Computed values

Task: estimate the PBEsol result for smithsonite (ZnCO3) (under 10 GPa).
Answer: wavenumber of the lowest-lying optical phonon at the Brillouin zone centre (negative if imaginary) 145.4 cm^-1, mean clamped-ion dielectric constant 3.536, direction-averaged n(0) 1.881 and extraordinary minus ordinary refractive index -0.259
Measurements on ZnCO3 (R-3c) at ambient pressure find a refractive index of 1.7. Measurements on ZnCO3 (smithsonite, R-3c) at ambient pressure find a size of the birefringence of 0.23 (at 589 nm).

Q: What does PBEsol give for Ga4P2AsSb [P-42m]?
A: The wavenumber of the lowest-lying optical phonon at the Brillouin zone centre (negative if imaginary) is 69.93 cm^-1.

Q: What does PBE give for Zn2CdSe3 [P3m1] (+0.5% [11-20] uniaxial strain)?
A: The wavenumber of the lowest-lying optical phonon at the Brillouin zone centre (negative if imaginary) is 25.73 cm^-1.

Task: estimate the LDA result for Hf2CaSrO6 [I-42m].
Answer: wavenumber of the lowest-lying optical phonon at the Brillouin zone centre (negative if imaginary) -138.4 cm^-1

Task: estimate the r2SCAN result for cristobalite-type BPO4 [I-4] (+1.5% biaxial strain in the (001) plane).
Answer: wavenumber of the lowest-lying optical phonon at the Brillouin zone centre (negative if imaginary) 227.9 cm^-1

Task: estimate the GFN1-xTB (tight binding) result for tetragonal AgI [P4/nmm] (biaxially strained by +1.5% in the (001) plane) (remark: doubtful: it relaxed to a cell whose proportions differ from the given one's by over 8%).
Answer: wavenumber of the lowest-lying optical phonon at the Brillouin zone centre (negative if imaginary) -33.56 cm^-1

Task: estimate the LDA result for Ga2BAs3 [Imm2] (biaxially strained by -3% in the (010) plane).
Answer: wavenumber of the lowest-lying optical phonon at the Brillouin zone centre (negative if imaginary) 73.86 cm^-1

Task: estimate the PBE result for GaN [P63/mmc] (started as P63/mmc).
Answer: wavenumber of the lowest-lying optical phonon at the Brillouin zone centre (negative if imaginary) -353.6 cm^-1